Computed values

## PtCuPTe₂ (space group Cmc2₁, orthorhombic), (100) biaxial strain, ε = +1%
DFT (PBEsol) results
density of states within about 0.2 eV of the Fermi level: 0.256 states/eV per atom
energy relative to the unstrained cell: 2.105 meV/atom
mean in-plane stress, positive in tension: 1.567 GPa

## Cr₃Ge (space group Fm-3m, cubic), (111) biaxial strain, ε = -1%
HSE06 hybrid DFT results
calculated band gap: 0.00 eV
measured: unstrained Cr3Ge (A15, Pm-3n): band gap 0 eV (a metal, no gap)

## Ba2IrPtIn4 (space group Amm2), +2% uniaxial strain along [010]
DFT (PBEsol) results
volume: 25.5 Å³/atom

## Ru₇Pt (space group Fmm2, orthorhombic)
r2SCAN meta-GGA results
lattice constant a: 5.433 Å
lattice constant b: 8.599 Å
lattice constant c: 9.415 Å
density: 13.63 g/cm³
mean distance to the nearest neighbour: 2.646 Å
shortest distance from Ru to its first shell of neighbours: 2.640 Å

## Nb₂MoO₈ (space group Cmm2, orthorhombic), at 2.5 GPa
DFT (PBEsol) results
hole mass (harmonic mean over directions): 2.271 m_e

## Cd₃STe₂ (space group Imm2, orthorhombic)
r2SCAN meta-GGA results
energy of formation: -0.62 eV/atom

## Mg₂CdZn₂Te₅ (space group I-4m2, tetragonal)
HSE06 hybrid DFT results
lattice constant a: 4.477 Å
lattice constant c: 31.96 Å
density: 4.819 g/cm³
mean distance to the nearest neighbour: 2.727 Å

## Ti₂CoNi (space group I4/mmm, tetragonal)
HSE06 hybrid DFT results
remark: doubtful: it includes the strain energy of another functional's geometry
energy of formation: 0.01 eV/atom